Within HSE06 + Boltzmann transport with a constant mean free path, CsCl-type InLa (Pm-3m) (DFT-r2SCAN optimised crystal structure) (remark: the same calculation in r2SCAN missed its lab check; the lattice has imaginary phonons at 295 K in one or more functionals; the mean Hall coefficient's sign depends on the scattering that is assumed) is found to have an ordinary low-field Hall coefficient RH at 295 K (negative for electrons) of 5.82 ×10⁻¹⁰ m³/C. Within LAK + Boltzmann transport with a constant relaxation time, Bi3Rh (Pnma) (r2SCAN-relaxed structure, b < a < c) (remark: the same calculation in r2SCAN missed its lab check on Hall coefficients for a constant mean free path; without dispersion, so weakly bound layers or chains may lie too far apart; the mean Hall coefficient's sign depends on the scattering that is assumed; so anisotropic that a polycrystal's value can lie far from the mean) is found to have an ordinary RH at 295 K (H ∥ a, low-field limit, negative if electron-like) of -3.25 ×10⁻¹⁰ m³/C, an initial slope dρ_H/dB of the ordinary Hall resistivity for B ∥ b at 295 K (negative if electron-like) of -0.618 ×10⁻¹⁰ m³/C, an ordinary weak-field Hall coefficient at 295 K with the field along the c axis (negative for electron-like carriers) of 1.23 ×10⁻¹⁰ m³/C and an ordinary ⟨RH⟩ (295 K, B → 0, orientation average) of -0.879 ×10⁻¹⁰ m³/C.